* L12 LuGa3, (111) face, thickness t = 7.2 Å: WC (remark: doubtful) mean density of states in a window of roughly ±0.2 eV centred on EF 0.519 states/eV per atom